Computed values

Measurements on P (Cmce) find a Young's modulus of 46 GPa (black phosphorus, suspended few-layer flakes 4-30 nm thick, in high vacuum, AFM nanoindentation). Measurements on P (plastic crystal phase) find a shear modulus of 1.8 GPa. orthorhombic black phosphorus was studied in r2SCAN+rVV10, where its shear modulus of elasticity equals 22 GPa and its Young's modulus equals 55 GPa.
VSCl [I-4m2] was studied in r2SCAN meta-GGA, where its shear modulus of elasticity equals 26 GPa and its Young's modulus equals 64 GPa.
AgMg2GaTe4 [Pmn21] was studied in r2SCAN+rVV10, where its shear modulus of elasticity equals 14 GPa and its Young's modulus equals 38 GPa.
Ag2GaBO4 [I-4] was studied in r2SCAN+rVV10, where its shear modulus of elasticity equals 31 GPa and its Young's modulus equals 86 GPa.
Within r2SCAN+rVV10, HfTiSe4 [P2/m] is found to have a shear modulus of elasticity of 25 GPa and a Young's modulus of 62 GPa.
ScFe10Si2 [C2/m] was studied in r2SCAN meta-GGA, where its shear modulus of elasticity equals 78 GPa and its Young's modulus equals 199 GPa.
BaAg6Ge2 [P4/mmm] was studied in r2SCAN+rVV10, where its shear modulus of elasticity equals 30 GPa and its Young's modulus equals 81 GPa.
InGaO2 [Ima2] was studied in r2SCAN meta-GGA, where its shear modulus of elasticity equals 36 GPa and its Young's modulus equals 91 GPa.
Sm2Rh3Ge [R-3m] was studied in r2SCAN meta-GGA, where its shear modulus of elasticity equals 50 GPa and its Young's modulus equals 135 GPa.
Within r2SCAN meta-GGA, BiRhTe [P2_13] is found to have a shear modulus of elasticity of 60 GPa and a Young's modulus of 150 GPa.
ScHf3N4 [Pm-3m] was studied in r2SCAN meta-GGA, where its shear modulus of elasticity equals 185 GPa and its Young's modulus equals 451 GPa.
Within r2SCAN meta-GGA, Zr5CuIn3 [P-62m] is found to have a shear modulus of elasticity of 51 GPa and a Young's modulus of 131 GPa.
Within r2SCAN+U, pyrochlore Y2V2O7 is found to have a shear modulus of elasticity of 97 GPa and a Young's modulus of 253 GPa.
Within r2SCAN+rVV10, In3AlSb4 [I-42m] is found to have a shear modulus of elasticity of 25 GPa and a Young's modulus of 63 GPa.
ZnTaO3 [P-1] was studied in r2SCAN+rVV10, where its shear modulus of elasticity equals 48 GPa and its Young's modulus equals 130 GPa.
Mg4W2O9 [C2/c] was studied in r2SCAN+U, where its shear modulus of elasticity equals 77 GPa and its Young's modulus equals 198 GPa.